Computed values

Compound & Space group & Theory & Result \\
\hline
V2CrCo3 & Cmmm & r²SCAN & energy of formation -0.1 eV/atom \\
Ca3 Cu1 Pt1 & Pmmn, no. 59 & r²SCAN & interband ε2 (0.5 eV) 33; interband ε2 (0.75 eV) 28; interband ε2 (1 eV) 23; interband ε2 (1.25 eV) 22; interband ε2 (1.5 eV) 18; interband ε2 (2 eV) 8.5 \\